DFT results

We ran transition-state theory on optB88-vdW//r²SCAN+rVV10 on the reaction O-H* + MoO2Cl2 → O-MoO2Cl* + HCl at a full inhibitor layer of octylphosphonic acid (bound by OctPO3H2 → OctPO3H2*; 4.5 per nm²), less one molecule per cell, on amorphous Al2O3 with 7.2×10¹⁴ OH/cm² (1.11 nm² supercell, gas pressure 10 Pa) (remark: not checked against measurements; from a constrained structure, not a true saddle; one patch of a glass that a learned potential made; the reference layer relaxed to a lower form; the slab has a lower form; the top may be a constrained point on the way into the layer; with estimated vibrations) and found that its decadic logarithm of the rate coefficient in s⁻¹ for reaction out of the adsorbed state at 400 °C is 4.8.

When the reaction Ru(dmbd)(CO)3 → Ru(dmbd)(CO)2* + CO (Ru(dmbd)(CO)3 = tricarbonyl(2,3-dimethylbutadiene)ruthenium) on Si0.5Ge0.5(100)-(2×1), with one H on each dimer atom (1.22 nm² cell, gas at 10 Pa) is calculated with transition-state theory on HSE06-D3(BJ)//r²SCAN+rVV10 (remark: r2SCAN+rVV10 missed its lab check on sticking probabilities; one random arrangement of the alloy; with estimated vibrations), the log10 of the net turnover frequency in s⁻¹ at 150 °C, neglecting competing reactions is -12.3, the log10 of the net turnover frequency in s⁻¹ at 250 °C, neglecting competing reactions is -10.0, the log10 of the net turnover frequency in s⁻¹ at 350 °C, neglecting competing reactions is -8.4 and the log10 of the net turnover frequency in s⁻¹ at 450 °C, neglecting competing reactions is -7.2.